DFT results

amorphous Ga-Zn-O with Ga:Zn = 1:5, Ga atom (neighbours O at 1.81, 1.86, 1.91, 2.07 and 2.15 Å; nearest metal Ga at 2.79 Å; 2.67 Å from the defect) at interstitial H (charge +1; as a hydroxyl; nearest metals Zn at 2.5 Å, Zn at 2.5 Å, Ga at 2.7 Å, Zn at 2.9 Å and Zn at 3.3 Å)
functional: LAK on r²SCAN geometries
remark: such values missed their lab check; a learned potential made the glass
⁷¹Ga quadrupole coupling C_Q (eQV_zz/h): 23.7 MHz
electric field gradient asymmetry parameter: 0.30

amorphous multicomponent oxide with In, Ga and Zn cations in a mole ratio of 1:1:2, Ga atom (with a share of the trapped electrons; neighbours O at 1.86, 1.89 and 1.94 Å; nearest metal Ga at 2.48 Å; 1.39 Å from the defect) at an O vacancy with one H 2.1 Å away (charge -1; as H on metal; the missing O was bonded to 2 Ga and 1 Zn; the metals nearest to the vacant site are Ga at 1.4 Å, Ga at 1.4 Å, Zn at 2.1 Å, In at 3.1 Å and Zn at 3.1 Å)
functional: r2SCAN meta-GGA
remark: such values missed their lab check; a learned potential made the glass; metals trap two of the electrons, and in HSE06 such forms are almost never as stable as charge +1
⁷¹Ga quadrupole coupling C_Q (eQV_zz/h): -20.1 MHz
electric field gradient asymmetry parameter: 0.28

amorphous-phase Ga2O3, Ga atom (bonded to 4 O; 3.29 Å from the defect) (the lower in coupling of 2 such) at interstitial H (charge -1; as H on metal; nearest metals Ga at 1.6 Å, Ga at 1.8 Å, Ga at 3.3 Å, Ga at 3.3 Å and Ga at 3.4 Å)
functional: r2SCAN meta-GGA
remark: such values missed their lab check; a learned potential made the glass; usually not the lowest form at this charge; the sign means little, as η is near 1
⁷¹Ga quadrupole coupling C_Q (eQV_zz/h): 12.8 MHz
electric field gradient asymmetry parameter: 0.96

amorphous multicomponent oxide with In, Ga and Zn cations in a mole ratio of 1:3:6, Ga atom (bonded to 5 O at 1.90 to 1.98 Å), quenched structure 6, no defects
functional: HSE06 on r²SCAN geometries
remark: such values missed their lab check; a learned potential made the glass
⁷¹Ga quadrupole coupling C_Q (eQV_zz/h): 7.5 MHz

amorphous In-Ga-O with In:Ga = 1:5, Ga atom (bonded to 5 O; 2.32 Å from the defect) at an O vacancy holding one H (charge +1; as H on metal; the missing O was bonded to 4 Ga; nearest metals Ga at 1.9 Å, Ga at 2.2 Å, Ga at 2.3 Å, Ga at 2.5 Å and Ga at 3.3 Å)
functional: LAK on r²SCAN geometries
remark: such values missed their lab check; a learned potential made the glass
⁷¹Ga quadrupole coupling C_Q (eQV_zz/h): -16.4 MHz

amorphous In-Ga-Zn oxide (In:Ga:Zn = 1:4:1), Ga atom (bonded to 4 O; to 5 O without the defect; 2.22 Å from the defect) at interstitial H (charge -1; as H on metal; nearest metals In at 1.8 Å, Ga at 2.2 Å, Ga at 2.5 Å, Ga at 2.7 Å and In at 2.8 Å)
functional: LAK on r²SCAN geometries
remark: such values missed their lab check; a learned potential made the glass; usually not the lowest form at this charge; includes a lasting rearrangement of the glass
⁷¹Ga quadrupole coupling C_Q (eQV_zz/h): 16.6 MHz

amorphous Ga-Zn oxide (Ga:Zn = 1:1), Ga atom (bonded to 4 O; 3.19 Å from the defect) at interstitial H (charge -1; as H on metal; nearest metals Zn at 1.7 Å, Ga at 1.8 Å, Zn at 3.1 Å, Zn at 3.2 Å and Ga at 3.2 Å)
functional: r2SCAN meta-GGA
remark: such values missed their lab check; a learned potential made the glass; usually not the lowest form at this charge
⁷¹Ga quadrupole coupling C_Q (eQV_zz/h): 17.2 MHz
electric field gradient asymmetry parameter: 0.42

InGaZnO4 (amorphous, quench rate = 270 K/ps), Ga atom (bonded to 4 O; 3.11 Å from the defect) at an O vacancy with one H 4.0 Å away (charge +1; as H on metal; the missing O was bonded to 1 In and 2 Zn; the metals nearest to the vacant site are Zn at 1.8 Å, In at 2.2 Å, Zn at 2.3 Å, In at 2.8 Å and Ga at 3.1 Å)
functional: r2SCAN meta-GGA
remark: such values missed their lab check; a learned potential made the glass; includes a lasting rearrangement of the glass
⁷¹Ga quadrupole coupling C_Q (eQV_zz/h): -20.1 MHz
electric field gradient asymmetry parameter: 0.33

amorphous In-Ga-O with In:Ga = 1:2, Ga atom (bonded to 4 O; to 5 O without the defect; 2.52 Å from the defect) at an O vacancy (charge +2; the missing O was bonded to 1 In and 2 Ga; nearest metals Ga at 2.4 Å, In at 2.5 Å, Ga at 2.5 Å, In at 3.1 Å and Ga at 3.6 Å)
functional: HSE06 on r²SCAN geometries
remark: such values missed their lab check; a learned potential made the glass; includes a lasting rearrangement of the glass; the sign means little, as η is near 1
⁷¹Ga quadrupole coupling C_Q (eQV_zz/h): 14.2 MHz

amorphous Ga-Zn oxide (Ga:Zn = 1:2), Ga atom (bonded to 4 O; 3.74 Å from the defect) at interstitial H (charge -1; as H on metal; nearest metals Zn at 1.7 Å, Ga at 1.8 Å, Ga at 2.7 Å, Zn at 2.8 Å and Zn at 3.0 Å)
functional: LAK on r²SCAN geometries
remark: such values missed their lab check; a learned potential made the glass; usually not the lowest form at this charge; includes a lasting rearrangement of the glass; the sign means little, as η is near 1
⁷¹Ga quadrupole coupling C_Q (eQV_zz/h): 14.4 MHz

amorphous Ga-Zn-O with Ga:Zn = 5:1, Ga atom (with a share of the trapped electrons; neighbours O at 1.89, 1.98 and 2.00 Å; nearest metal Zn at 2.54 Å; 2.34 Å from the defect) at interstitial H (charge -1; as a hydroxyl; nearest metals Zn at 2.3 Å, Ga at 2.3 Å, Ga at 2.4 Å, Ga at 2.7 Å and Ga at 3.0 Å)
functional: r2SCAN meta-GGA
remark: such values missed their lab check; a learned potential made the glass; metals trap two of the electrons; includes a lasting rearrangement of the glass
⁷¹Ga quadrupole coupling C_Q (eQV_zz/h): 42.3 MHz
electric field gradient asymmetry parameter: 0.23

amorphous multicomponent oxide with In, Ga and Zn cations in a mole ratio of 1:2:1, Ga atom (bonded to 4 O; 2.88 Å from the defect) at an O vacancy (charge +2; the missing O was bonded to 2 Ga and 1 Zn; nearest metals Ga at 2.5 Å, Zn at 2.7 Å, Ga at 2.7 Å, Ga at 2.9 Å and Ga at 3.1 Å)
functional: HSE06 on r²SCAN geometries
remark: such values missed their lab check; a learned potential made the glass
⁷¹Ga quadrupole coupling C_Q (eQV_zz/h): -10.9 MHz

amorphous multicomponent oxide with In, Ga and Zn cations in a mole ratio of 3:2:1, Ga atom (bonded to 4 O; 2.52 Å from the defect) at interstitial H (charge -1; as a hydroxyl; nearest metals Ga at 2.5 Å, In at 2.6 Å, Zn at 2.6 Å, Zn at 3.0 Å and In at 3.1 Å)
functional: r2SCAN meta-GGA
remark: such values missed their lab check; a learned potential made the glass; it may ionize in a larger cell; metals trap two of the electrons, and in HSE06 such forms are almost never as stable as charge +1; includes a lasting rearrangement of the glass; the sign means little, as η is near 1
⁷¹Ga quadrupole coupling C_Q (eQV_zz/h): 26.6 MHz
electric field gradient asymmetry parameter: 0.99

amorphous multicomponent oxide with In, Ga and Zn cations in a mole ratio of 1:3:2, Ga atom (bonded to 4 O at 1.80 to 1.86 Å) (the lower in coupling of 2 such), quenched structure 6, no defects
functional: r2SCAN meta-GGA
remark: such values missed their lab check; a learned potential made the glass
⁷¹Ga quadrupole coupling C_Q (eQV_zz/h): -10.3 MHz
electric field gradient asymmetry parameter: 0.71

amorphous In-Ga-Zn oxide (In:Ga:Zn = 2:3:1), Ga atom (bonded to 4 O; 3.57 Å from the defect) at interstitial H (charge -1; as a hydroxyl; nearest metals Ga at 2.1 Å, Ga at 2.3 Å, In at 2.4 Å, Zn at 2.7 Å and Zn at 3.2 Å)
functional: HSE06 on r²SCAN geometries
remark: such values missed their lab check; a learned potential made the glass; the structure isn't a minimum in HSE06; metals trap two of the electrons, and in HSE06 such forms are almost never as stable as charge +1
⁷¹Ga quadrupole coupling C_Q (eQV_zz/h): 17.9 MHz

amorphous Ga-Zn oxide (Ga:Zn = 2:1), Ga atom (bonded to 5 O; 3.87 Å from the defect) at an O vacancy holding one H (charge -1; as H on metal; the missing O was bonded to 2 Ga and 1 Zn; nearest metals Ga at 1.6 Å, Zn at 1.8 Å, Ga at 3.1 Å, Zn at 3.4 Å and Ga at 3.5 Å)
functional: r2SCAN meta-GGA
remark: such values missed their lab check; a learned potential made the glass; metals trap two of the electrons
⁷¹Ga quadrupole coupling C_Q (eQV_zz/h): -13.2 MHz
electric field gradient asymmetry parameter: 0.30

amorphous In-Ga-O with In:Ga = 3:1, Ga atom (bonded to 5 O at 1.88 to 2.04 Å), quenched structure 8, no defects
functional: HSE06 on r²SCAN geometries
remark: such values missed their lab check; a learned potential made the glass
⁷¹Ga quadrupole coupling C_Q (eQV_zz/h): 18.9 MHz

amorphous In-Ga-Zn oxide (In:Ga:Zn = 1:1:4), Ga atom (bonded to 4 O; 3.04 Å from the defect) at an O vacancy (charge 0; the missing O was bonded to 2 In and 2 Zn; nearest metals In at 1.5 Å, Zn at 1.8 Å, Zn at 2.2 Å, Ga at 3.0 Å and In at 3.1 Å)
functional: HSE06 on r²SCAN geometries
remark: such values missed their lab check; a learned potential made the glass
⁷¹Ga quadrupole coupling C_Q (eQV_zz/h): 16.2 MHz

amorphous In-Ga oxide (In:Ga = 1:1), Ga atom (bonded to 4 O at 1.84 to 1.89 Å), defect-free, quenched sample 6
functional: HSE06 on r²SCAN geometries
remark: such values missed their lab check; a learned potential made the glass
⁷¹Ga quadrupole coupling C_Q (eQV_zz/h): 18.0 MHz

amorphous In-Ga oxide (In:Ga = 2:1), Ga atom (bonded to 4 O at 1.81 to 1.85 Å), defect-free, quenched sample 6
functional: r2SCAN meta-GGA
remark: such values missed their lab check; a learned potential made the glass; the sign means little, as η is near 1
⁷¹Ga quadrupole coupling C_Q (eQV_zz/h): 12.1 MHz
electric field gradient asymmetry parameter: 0.94

amorphous In-Ga-Zn oxide (In:Ga:Zn = 2:1:2), Ga atom (bonded to 4 O; 3.36 Å from the defect) at interstitial H (charge -1; as H on metal; nearest metals Ga at 1.6 Å, Ga at 1.9 Å, Zn at 3.1 Å, In at 3.1 Å and Ga at 3.4 Å)
functional: r2SCAN meta-GGA
remark: such values missed their lab check; a learned potential made the glass; usually not the lowest form at this charge; includes a lasting rearrangement of the glass
⁷¹Ga quadrupole coupling C_Q (eQV_zz/h): -19.1 MHz
electric field gradient asymmetry parameter: 0.18